Simulation summary

We ran SCAN+rVV10 on Pb substituting for Ti in C15 TiCo2 (space group Fd-3m) (1 in 8) and found that its substitution energy is 2.3 eV.

When a Ga-on-Cd substitution (site 1 of 3) in orthorhombic Cd6ZnS7 (space group F222) (1 of 12 replaced) is calculated with r²SCAN+SOC, the substitution energy is 1.2 eV.

We ran SevenNet-0 (machine-learned potential) on an In-on-Ga substitution (site 1 of 4) in triclinic Ga4Al4NP7 (space group P1) (1 of 8 replaced) and found that its substitution energy is 0.6 eV.

We ran r²SCAN+SOC on a Se-on-Te substitution in tetragonal CuInSiTe4 (space group I-4) (1 of 20 replaced) (remark: doubtful: it includes the strain energy of another functional's geometry) and found that its substitution energy is -0.4 eV.

We ran r²SCAN+D3(BJ)-ATM on a Si-on-Al substitution in tetragonal RuCu3Al4 (space group P4/mmm) (1 of 16 replaced) and found that its substitution energy is 0.8 eV.

We ran PET-OMat-S (machine-learned potential) on an I-on-Te substitution in cubic MgPtTe (space group F-43m) (1 of 8 replaced) and found that its substitution energy is 0.9 eV.

When a Na-on-Sr substitution in hexagonal SrHg3 (space group P6_3/mmc) (1 of 6 replaced) is calculated with PET-MAD-S 1.6 (machine-learned potential), the substitution energy is 1.1 eV.

We ran r²SCAN+D3(BJ) on a F-on-O substitution (site 1 of 4) in orthorhombic SrSnO3 (space group C222_1) (1 of 24 replaced) and found that its substitution energy is 0.8 eV.

When a Sn-on-Ge substitution (4-fold site) in tetragonal MnCo4Ge6 (space group I-42m) (1 of 18 replaced) is calculated with MACE-MPA-0 (machine-learned potential), the substitution energy is 0.6 eV.

When Al substituting for Ga (next to 1 As and 3 Sb) in In5Ga2AsSb6 (space group Cm) (1 in 6) is calculated with PET-MAD-S 1.6 (machine-learned potential), the substitution energy is -0.1 eV.

We ran r²SCAN on Si substituting for Al (site 2 of 2) in In4Al2NP5 (space group Pm) (1 in 4) and found that its substitution energy is 1.6 eV.

We ran SOGGA11 on a Lu-on-Sc substitution in cubic ScAgZn2 (space group Fm-3m) (1 of 8 replaced) and found that its substitution energy is 0.2 eV.